Computed values

| Crystal | System | Method | Remark | Result |
|---|---|---|---|---|
| an N vacancy near the interface of Si4O5N2 on Si(001) | 1.7 Å into the amorphous Si4O5N2 from interface 1, at a site bonded to 3 Si | HSE06 hybrid DFT | one site in one model | net spin moment (charge state 0) 1 μB; shortest distance across the vacancy, Si-Si (charge state 0) 2.56 Å; largest Hirshfeld spin of one atom, on Si (charge state 0) 0.39 μB |
| one Hf atom filling a single Ni vacancy 3.8 Å beneath the Si-terminated (111) facet of NiSi2 | - | rev-vdW-DF2 | this method missed its lab check on pure metals; a whole plane shifted sideways, so it may depend on the slab's size; metastable, as a structure with a displaced host atom lies lower | substitution energy (Hf taken from solid Hf, Ni returned to ferromagnetic solid Ni) 2.65 eV |
| reduced-density amorphous InGaZnO4 (ρ = 5.24 g cm⁻³) | Ga atom (bonded to 4 O at 1.81 to 1.88 Å), quenched sample no. 2, free of defects | r2SCAN with semicore states | such values missed their lab check; a learned potential made the glass | quadrupole coupling C_Q of ⁷¹Ga 14.7 MHz |
| a-Al2O3 with F coverage of 7.2 nm⁻² | C atom (bonded to 2 H, C and S) of intact adsorbed EtSH, adsorbed at a surface density of 0.90 × 10¹⁴ per cm² | r2SCAN ΔSCF on r2SCAN+rVV10 geometries | not checked against measurements; one small patch, and a learned potential made the glass; the surface is metastable, as it has a lower form; a bond of the surface opens | core-level C 1s binding-energy shift (relative to C bonded to 2 H, C and S in gaseous EtSH) 0.68 eV; initial-state part of the C 1s shift (relative to C bonded to 2 H, C and S in gaseous EtSH) 1.51 eV; final-state (screening) part of the C 1s shift (relative to C bonded to 2 H, C and S in gaseous EtSH) -0.83 eV |
| the reaction CH3NC(CH3)NCH2O* → CH3NC(CH3)NCHO* + H* on Cu(111) | - | rev-vdW-DF2 | - | C-H distance in the transition state (breaking bond) 1.58 Å; magnitude of the transition state's imaginary frequency (rigid slab) 858 cm-1; net Bader charge on the adsorbate in the transition state -0.88 e; zero-point correction to the forward barrier -0.16 eV |
| clean Ru(10-10) surface | reaction SiMe3(NMe2) → SiMe3* + NMe2* (SiMe3(NMe2) = (dimethylamino)trimethylsilane), 10 Pa gas pressure, 0.92 nm² cell | transition-state theory on rev-vdW-DF2//r2SCAN+rVV10 | this method missed its lab check on sticking probabilities; its electronic state is in doubt; r2SCAN+rVV10's magnetism here may be an artefact; the product can fall back, so it assumes a further step that takes 1 s; with estimated vibrations | log10 of the net rate per site in s⁻¹, ignoring competing reactions (150 °C) 0.7; log10 of the net rate per site in s⁻¹, ignoring competing reactions (250 °C) 2.2; log10 of the net rate per site in s⁻¹, ignoring competing reactions (350 °C) -0.2; log10 of the net rate per site in s⁻¹, ignoring competing reactions (450 °C) -2.2 |
| wurtzite Al0.75Sc0.25N with substitutional Zn on 12.5% of cations, charge-compensated by N vacancies on 4.17% of the N sublattice | cell relaxed to zero stress, single Al30Sc12Zn6N46 SQS, lowest-energy polarization inversion path found with no imposed uniformity, 48 f.u. | HSE06 on r2SCAN+rVV10 geometries | - | calculated band gap (at the transition state) 2.2 eV |
| amorphous In-Ga-Zn oxide (In:Ga:Zn = 2:1:2) | O atom (bonded to 1 Ga and 3 Zn; 2.48 Å from the defect) at an O vacancy (charge +2; the missing O was bonded to 1 Ga and 3 Zn; nearest metals Ga at 2.1 Å, Zn at 2.2 Å, Zn at 2.3 Å, Zn at 2.7 Å and Zn at 3.2 Å) | HSE06 on r2SCAN geometries | such values missed their lab check; a learned potential made the glass; includes a lasting rearrangement of the glass | quadrupole coupling C_Q of ¹⁷O -2.75 MHz |